Task: estimate the r2SCAN+rVV10 result for a shorted capacitor of polar (Pca21) Hf0.5Zr0.5O2 (001) between Ti-ended TiN(111) electrodes (8 cation planes thick, ordered alloy, rock-salt TiN strained to fit the film, abrupt single-domain model, polarization counted from cubic fluorite, with 1/2 O added and 1/2 H added for each outermost cation at its top interface) (remark: not checked against measurements; such voltages were far off in lab checks, mostly with the wrong sign).
Answer: V_built-in (top-electrode minus bottom-electrode electron barrier, zero electric displacement) 0.25 V

Q: What does LAK on r2SCAN geometries give for an O atom (bonded to 2 In and 1 Zn; 3.51 Å from the defect) at an O vacancy (charge 0; the missing O was bonded to 3 In; nearest metals In at 1.9 Å, In at 2.0 Å, In at 2.6 Å, Ga at 2.7 Å and Ga at 3.2 Å) in amorphous mixed oxide of indium, gallium and zinc in the atomic proportions 2:1:3 (remark: such values missed their lab check; a learned potential made the glass)?
A: The ¹⁷O quadrupolar coupling constant C_Q is 4.71 MHz.

Task: estimate the LC-ωPBE-D3(BJ)/SMD//B3LYP-D4 result for the aqueous cleavage of the Ge-Ge bond of GeH(OH)2-GeH3 (a cluster model of germanium) by acid hydrolysis with H3O⁺ (3 further explicit waters, etchant at 1 mol/L, direct path with no adduct) (remark: this method missed its lab check; probably too high, as the hydronium must stay beside the bond; ωB97M-V's barriers for Ge and SiGe are far above those from measured etch rates).
Answer: free energy of activation ΔG_act (25 °C, max. rise from reactants or any prior minimum) 209.5 kJ/mol and lg(k/s⁻¹) per bond from Eyring theory at 25 °C and c(etchant) = 1 mol/L -23.9

Task: estimate the PBEsol on HSE06 geometries result for the Se-Se pair (Se_Si–Se_Si) in silicon (charge +1, spin 1/2, about D3d symmetry, nucleus: Si with 4 Si at 2.35 to 2.36 Å, 4.45 Å from the atom with the most spin, mean of 6 alike) (remark: probably depends on the cell's size; sensitive to the k-mesh).
Answer: net spin within the atom's Voronoi cell 0.002 electrons